Simulation summary

Compound & Symmetry & Case & Functional & Remark & Result \\
\hline
Al₂C₂MnMo₃(11-20) surface & P3m1, trigonal & 4.4 Å thick film & HISS & - & DOS within ~0.2 eV of EF 0.239 states/eV per atom; electron spin polarization in an energy window around EF 16.13 %; max. atomic spin moment ms 3.541 Bohr magnetons \\
As₃BiPd₄(0 1 0) surface & Imm2, orthorhombic & 6.0 Å thick film & HSE & - & DOS within ~0.2 eV of EF 0.522 states/eV per atom \\
Au₃Lu & - & film, in (100) orientation,, approximately 7 Å thick, with Ag on the outermost Au sites & GGA-PBEsol & - & DOS within ~0.2 eV of EF 0.370 states/eV per atom \\
AuCa₂Pt(0 1 0) surface & Amm2, orthorhombic & 7.8 Å thick film & r2SCAN+SOC & - & DOS within ~0.2 eV of EF 0.382 states/eV per atom \\
HfN₅Sc₄ & Immm, orthorhombic & - & HSE & - & DOS within ~0.2 eV of EF 0.119 states/eV per atom \\
NbNiSi₂Zr(1 0 0) surface & C2/m, monoclinic & 8.7 Å thick film & r²SCAN & - & DOS within ~0.2 eV of EF 0.680 states/eV per atom \\
BaPd2Au4 & I4/mmm & (101) surface, 12.9 Å film & BEEF-vdW & doubtful & DOS within ~0.2 eV of EF 0.341 states/eV per atom \\
INU & P4/nmm, tetragonal & ultrathin sheet, 2 ML & DFT-LDA & doubtful & DOS within ~0.2 eV of EF 1.908 states/eV per atom; electron spin polarization in an energy window around EF 99.87 % \\
Nb₄RuTa₅(1 1 0) surface & P4/mmm, tetragonal & 9.1 Å thick film & GGA-PBEsol & - & DOS within ~0.2 eV of EF 1.169 states/eV per atom \\
CsFe2Se3 & Cmcm & (110) surface, 14.8 Å film & r²SCAN & - & DOS within ~0.2 eV of EF 0.442 states/eV per atom; electron spin polarization in an energy window around EF 89.70 %; max. atomic spin moment ms 2.341 Bohr magnetons \\
GeMg₄Rh₅ & P4/mmm, tetragonal & - & r²SCAN & - & DOS within ~0.2 eV of EF 0.380 states/eV per atom \\
ZrTe₂ (zirconium ditelluride) & R-3m, rhombohedral & ultrathin sheet, 4 ML & rVV10 & - & DOS within ~0.2 eV of EF 0.302 states/eV per atom \\